{"compound": "YSb on ZnTe(001)", "method": "r²SCAN with HSE06 band edges", "remark": "this method failed a lab check: a barrier's change between two contacts on one III–V crystal; this method failed a lab check: a barrier's change between two nitrides or other such compounds on Si or Ge", "electron barrier [eV]": 1.26, "hole barrier [eV]": 0.70}
{"compound": "RuB₂(110) (Pmmn) covered by K(100) (Im-3m)", "method": "r²SCAN+rVV10", "work of separation [J/m²]": 1.18, "shortest distance across [Å]": 2.95, "contact potential [eV]": -3.21}